First-principles data

formula  symmetry  case  theory  calculated E<sub>g</sub> [eV]
ordered InP<sub>0.25</sub>Sb<sub>0.75</sub>  R3m  -  PBEsol  0.0
Mo<sub>2</sub>SnN  R3m  -  LDA+SOC  0.0
Zr3BN  R32  on the lattice of Zr3CN  HSE12  0.0
ordered Sn<sub>0.5</sub>Ge<sub>2.5</sub>Pb  Cmm2  -  HSE06  0.0